First-principles data

Compound, Symmetry, Case, Theory, Remark, Result
monoclinic ZrO2, -, "substitutional Hg on the Zr site (HgZr), total magnetic moment 1 μB for q = -3 and 0 μB for q = -4", HSE06, one charge is never the lowest (negative U); it has rearranged away from the named sites; such energies were too low in their lab check, vertical photoionization energy for electron emission from charge state -4 2.86 eV
m-HfO2, -, "N–H complex (N_{i}–H_{i}), overall spin moment 1 μB when the defect charge is +1, 0 μB when it is 0, metastable arrangement when it is +1", HSE06, one charge is never the lowest (negative U); the host also self-traps holes; such energies were too low in their lab check, E_abs for hole photoemission to the valence band from q = +1 (vertical) 3.19 eV
cubic GaAs, -, "vacancy–Si complex (VAs–SiGa), total magnetic moment 0 μB for q = 0 and 1 μB for q = -1", r2SCAN, the same atoms are lower as another defect; such energies were too low in their lab check, "vertical photoionization energy for electron emission from charge state -1 0.39 eV; vertical optical emission energy, defect to valence band, charge -1 before capture 0.57 eV"
InGaZnO4, P2/m, "substitutional N on the O site (NO), cation-ordered cell, O site with 2 Ga + 2 Zn neighbours and average bond length 2.03 Å, M = 1 μB at charge 0, M = 0 μB at charge -1", DD-r2SCAN, such values missed their lab check, "vertical photoionization energy for electron emission from charge state -1 2.40 eV; vertical optical emission energy, defect to valence band, charge -1 before capture 1.68 eV"
HfZrO4, Pc, "substitutional Cu on the Hf site (CuHf), overall spin moment 3 μB when the defect charge is +2, 4 μB when it is +1, metastable arrangement when it is +2", r2SCAN, the same atoms are lower as another defect; may be a broken-symmetry spin state; one charge is never the lowest (negative U); the spin is unsure; one charge would lose its carrier to a band; the host also self-traps holes; such energies were too low in their lab check, E_abs for hole photoemission to the valence band from q = +2 (vertical) 0.30 eV
α-quartz SiO2, P3221, "interstitial K, net spin 0 μB at charge +1 and 1 μB at charge 0", DD-r2SCAN, one charge is never the lowest (negative U); such values missed their lab check, "vertical photoionization energy for electron emission from charge state 0 4.85 eV; vertical optical emission energy, defect to valence band, charge 0 before capture 5.73 eV"
monoclinic Ga2O3, -, "substitutional Te on the O site (TeO), O sublattice position coordinated by 3 Ga atoms, mean separation 1.91 Å, total spin magnetization 1 μB (charge state +5), 0 μB (charge state +4)", HISS, it has rearranged away from the named sites; one charge is never the lowest (negative U); the same atoms are lower as another defect; an unsure charge correction; the host also self-traps holes; such values missed their lab check, E_abs for hole photoemission to the valence band from q = +5 (vertical) 3.02 eV
β-Si3N4, -, "Si self-interstitial (Si_{i}), overall spin moment 1 μB when the defect charge is -3, 0 μB when it is -4, metastable arrangement when it is -3", r2SCAN, an unsure charge correction; such energies were too low in their lab check, "vertical photoionization energy for electron emission from charge state -4 1.64 eV; vertical optical emission energy, defect to valence band, charge -4 before capture 3.35 eV"
4H-SiC, -, "substitutional Nb on the Si site (NbSi), at the k site of Si, total magnetic moment 1 μ_B for q = 0 and 2 μ_B for q = -1", r2SCAN, such energies were too low in their lab check, "vertical photoionization energy for electron emission from charge state -1 0.52 eV; vertical optical emission energy, defect to valence band, charge -1 before capture 2.08 eV"
diamond cubic Si, Fd-3m, "C–Ga complex (C_{i}–Ga_{Si}), overall spin moment 0 μB when the defect charge is +1, 1 μB when it is 0, metastable arrangement when it is 0", DD-r2SCAN, it has rearranged away from the named sites; such values missed their lab check, "vertical photoionization energy for electron emission from charge state 0 0.78 eV; vertical optical emission energy, defect to valence band, charge 0 before capture 0.37 eV"
alpha-Al2O3, R-3c, "Os on Al's site, net spin 1 μB at charge -4 and 2 μB at charge -5, in a metastable form at charge -4", r2SCAN, one charge is never the lowest (negative U); the same atoms are lower as another defect; an unsure charge correction; such energies were too low in their lab check, "vertical photoionization energy for electron emission from charge state -5 3.03 eV; vertical optical emission energy, defect to valence band, charge -5 before capture 4.12 eV"
wurtzite ZnO, P63mc, "H–vacancy complex (H_{i}–V_{O}), overall spin moment 0 μB when the defect charge is +3, 1 μB when it is +2, metastable arrangement when it is +2", DD-r2SCAN, one charge is never the lowest (negative U); the pair isn't bound at some charges; such values missed their lab check, "vertical photoionization energy for electron emission from charge state +2 2.29 eV; vertical optical emission energy, defect to valence band, charge +2 before capture 1.06 eV"